Calculated properties

* Ca3Ba3As4P2 [P-62m]: r2SCAN+rVV10 minimum P–P interatomic distance 2.39 Å, minimum As–As interatomic distance 2.44 Å, nearest-neighbour Ca–As distance 3.08 Å, nearest-neighbour Ba–P distance 3.15 Å
* Zn4Ni5Mo [P4/mmm]: r2SCAN cell volume per atom 11.8 Å³ per atom
* Fe2NbSn [Fm-3m]: r2SCAN compression modulus 152 GPa
* VScTe2O8 [P2_1/c]: r2SCAN+rVV10 average Bader charge of Sc 2.16 e, average Bader charge of V 2.27 e, average Bader charge of Te 2.48 e, average Bader charge of O -1.17 e
* Ga2Co3La [P6/mmm]: r2SCAN electric field gradient V_zz at Ga -9.06 ×10²¹ V/m², Ga-site field-gradient asymmetry parameter 0.83, Ga quadrupolar coupling constant C_Q (absolute value) 37.5 MHz, highest Ga NQR frequency 20.8 MHz
* HgTlI [P4/nmm]: r2SCAN + spin-orbit coupling spin-orbit-induced spin splitting in the valence band 0.00 meV, k-linear spin-splitting coefficient of the valence band 0.00 eV Å, conduction band spin-splitting energy 0.00 meV, conduction-band spin-splitting coefficient α 0.00 eV Å
* TlNiAsBr6 [P312]: r2SCAN+U+rVV10 cell volume per atom 31.1 Å³ per atom
* Rb3LiU2Se6 [C2/m]: r2SCAN+rVV10 electric field gradient V_zz at Li 0.03 ×10²¹ V/m²
* Sr2PtGeN [P21/m]: r2SCAN mean imaginary part of the interband dielectric function from 800 to 2500 nm 15
* ilmenite-type SnMgO3 [R-3]: HSE06 calculated electronic band gap 4.51 eV [experimental value: SnMgO3 (phase not stated): optical gap = 3.38 eV (film, direct allowed, spray-deposited from 1:1 Mg:Sn solution, annealed at 500 C, Tauc plot)]
* Zn12Sm [I4/mmm]: r2SCAN imaginary part of the interband dielectric function at 3 eV 20, imaginary part of the interband dielectric function at 5 eV 4.9
* Al8Ag3Y3 [Immm]: r2SCAN elastic modulus c44 71.2 GPa, elastic modulus c55 58.8 GPa, elastic modulus c66 69.4 GPa